| formula | symmetry | system | method | remark | result |
|---|---|---|---|---|---|
| tetragonal KLiPbN2 | P-4m2 | - | PET-MAD-S 1.6 (machine-learned potential) | - | lowest Γ-point phonon frequency excluding acoustic modes (imaginary reported as negative) 80.52 1/cm |
| VMn2Tl | Fm-3m | on the lattice of VMn2Al | r²SCAN | doubtful | θD from the mean sound velocity 294.1 K |
| GeSi4C5 | R3m | at 1.5 GPa | LDA | - | volume per atom 11.0 Å³ per atom |
| orthorhombic FeBiBr | Pmn21 | - | r²SCAN | - | electronic density of states near the Fermi level (within about 0.2 eV) 0.507 states/eV per atom; degree of spin polarisation around EF -10.11 %; largest local spin magnetic moment μ_spin 2.637 Bohr magnetons |
| beta-tetraphosphorus pentasulfide | - | +5.4% shear strain between [100] and [010] | r2SCAN+D3(BJ) | doubtful | directionally averaged hole effective mass (harmonic mean) 1.417 m_e |
| monoclinic Y2Sc4InN7 | Cm | - | LDA | - | volume per atom 12.0 Å³ per atom |
| tetragonal Cs2PbSnBr6 | P4/mmm | +3.6% uniaxial strain along [100], other dimensions held | PBE0 | - | calculated Eg 2.47 eV |
| tetragonal Ba2ZrTiO6 | P4/mmm | +2.4% uniaxial strain along [001], other dimensions held | MACE-MPA-0 (machine-learned potential) | - | energy relative to the unstrained structure 6.743 meV atom⁻¹; axial stress under uniaxial loading (tensile positive) 6.028 GPa |
| monoclinic Pb3ZrTi2O9 | Pm | -1.5% uniaxial strain along [010] | PBEsol | - | largest Zr–ligand distance in the first coordination shell 2.107 Å; mean strain normal to the load axis 0.888 % |
| orthorhombic W2MoO9 | Cmmm | -1% biaxial strain in the (001) plane | PET-OMAD-S (machine-learned potential) | - | energy relative to the unstrained structure 4.257 meV atom⁻¹; average in-plane stress (σxx + σyy)/2 (tensile > 0) -4.612 GPa |
| rhombohedral La2GaInO6 | R-3 | - | MACE-MPA-0 (machine-learned potential) | - | stiffness matrix element C11 230.2 GPa; stiffness matrix element C12 141.3 GPa; stiffness matrix element C13 85.74 GPa; stiffness matrix element C33 234.8 GPa; stiffness matrix element C44 21.68 GPa |
| A15 V3Pt | Pm-3n | -1.5% biaxial strain in the (110) plane | MEAM (force field) | - | energy relative to the unstrained structure 4.710 meV atom⁻¹; average in-plane stress (σxx + σyy)/2 (tensile > 0) -3.654 GPa |